the transition state of the gas-phase protolysis Ti(NH2)CpCl2 + NH3 → Ti(NH2)2CpCl + HCl (step 1 of the 2-step singlet mechanism) was studied in ωB97X-D3(BJ), where its Ti-Cl distance (bond that the reaction breaks) equals 4.25 Å, its Ti-Cl Mayer bond order (bond that the reaction breaks) equals 0.03, its H-N distance (bond that the reaction breaks) equals 1.10 Å, its H-N Mayer bond order (bond that the reaction breaks) equals 0.72, its Ti-N distance (bond that the reaction forms) equals 2.09 Å and its Ti-N Mayer bond order (bond that the reaction forms) equals 0.76.